DFT results

With r2SCAN+rVV10, averaged at 300 K, we obtain for caesium iodate (#31) a mean hole mass of 0.93 mₑ. Calculations on ZnIn₂Se₂S₂ (#5) with vdW-DF-cx yield a volume of 25.0 Å³ per atom. With GGA-PBEsol, we obtain for KIrB (P4/nmm) a volume of 25.7 Å³ per atom. With r²SCAN, we obtain for niobium beryllium boride (Nb₂Be₃B) (#187) a density of 5.76 g/cm³, an energy above competing phases of 52 meV/atom, a cohesive energy of 5.50 eV/atom and a states at Fermi level of 0.31 per eV per atom.